DFT (r2SCAN) run on GeBi4Te7 (P-3m1), at 1 GPa finished: harmonic mean of the directional hole effective masses = 0.061 m_0
DFT (PBE) run on SnSi6C7 (R3m), +1.5% uniaxial deformation along [11-20] finished: harmonic mean of the directional hole effective masses = 0.613 m_0, strain energy = 3.040 meV atom⁻¹, σ_uniaxial (tensile > 0) = 5.759 GPa
DFT (PBEsol) run on CuSbC2O6 (R-3), under 1.5 GPa pressure finished: harmonic mean of the directional hole effective masses = 2.412 m_0
DFT (PBEsol) run on ordered Sn0.25Si0.75O2 (Cmmm) finished: harmonic mean of the directional hole effective masses = 1.335 m_0